First-principles data

HSE06+D3(BJ) run on C2N2Se [Cmce, no. 64], at a pressure of 2 GPa finished: calculated band gap = 4.6 eV